YNi3Zn9 (space group C2/m) was studied in r2SCAN, where its spectral extent of optical hyperbolicity equals 0.00 eV and its mean imaginary part of the interband dielectric function from 800 to 2500 nm equals 48. Within r²SCAN+rVV10, TiOF2 (titanyl fluoride) (space group C2221, orthorhombic) is found to have a DOS effective mass m_d* of the conduction band of 20 m_0, an effective density of states for electrons at room temperature of 2.2e+21 cm⁻³, an energy separation between the two lowest conduction bands of 0.00 eV, a hole effective mass of 8.5 m_0, a hole DOS mass m_dh of 15 m_0 and a VB effective density of states at room temperature of 1.5e+21 cm⁻³. Within r2SCAN, NiGaV3Se8 (space group R3m, rhombohedral) is found to have an average Ni Bader charge of 0.65 e, an average Ga Bader charge of 1.05 e, an average V Bader charge of 1.40 e and an average Se Bader charge of -0.74 e. Within r2SCAN, La2UN4 (space group Pbam, orthorhombic) is found to have a mean Bader basin volume V_Bader of La of 19.3 Å^3, a mean Bader basin volume V_Bader of U of 15.5 Å^3 and a mean Bader basin volume V_Bader of N of 14.8 Å^3. Mo3I8 (space group P21/c, monoclinic) was studied in r²SCAN+U+rVV10, where its density ρ equals 5.55 g/cm³. Within HSE06, KSn2Cl5 (space group I4/mcm) is found to have a calculated E_g^dir of 3.84 eV, a calculated SOC-corrected band gap of 3.68 eV and a calculated E_g^dir (with SOC) of 3.77 eV. Within HSE06, Cu2HgGeTeS3 (space group Cm, monoclinic) is found to have a calculated E_g^dir of 0.85 eV, a calculated SOC-corrected band gap of 0.79 eV and a calculated E_g^dir (with SOC) of 0.79 eV. Na2LaAtO6 (space group R-3) was studied in r2SCAN, where its hole effective mass in the ab plane equals 3.2 m_0 and its c-axis hole mass m_h,c equals 2.9 m_0. Within r2SCAN, RhGaAl (space group I4mm, tetragonal) is found to have an atomic volume of 14 Å³ per atom. Within HSE06, Sr4ZnTi3O12 (space group Im-3m) is found to have a calculated bandgap E_g for a single spin orientation of 4.44 eV. V2MoRu (space group P4/mmm, tetragonal) was studied in r2SCAN, where its Drude plasma energy ħΩ_p equals 5.06 eV, its square root of the mean-square Fermi velocity equals 6.17 ×10⁵ m/s, its ρλ equals 13.0 ×10⁻¹⁶ Ω m², its plasma frequency along the direction where it is lowest equals 4.94 eV, its maximum plasma energy ħω_p equals 5.12 eV and its ρ_0λ along the best axis equals 12.6 ×10⁻¹⁶ Ω m². Ca2Pt3Si (space group P63/mmc, hexagonal) was studied in r2SCAN, where its DOS at the Fermi level equals 0.50 per eV per atom. Within r2SCAN, Y4Au3Ga (space group Pmm2, orthorhombic) is found to have a bulk modulus of 84 GPa. C20H30N10P2PtS2 (space group P-1, triclinic) was studied in r²SCAN+rVV10, where its E_coh (SOC) equals 4.51 eV atom⁻¹. Zn5Al (space group C2/m, monoclinic) was studied in r2SCAN, where its number of electrons in occupied 3d states per Zn atom equals 10, its mean energy of the filled zinc 3d states measured from the Fermi level equals -7.91 eV, its number of electrons in occupied 3p states per Al atom equals 3.1 and its mean energy of the filled aluminum 3p states measured from the Fermi level equals -4.50 eV. RbPbCrF6 (space group P3) was studied in HSE06, where its max. abs. magnetic moment per Cr atom (within atomic spheres) equals 2.41 μ_B.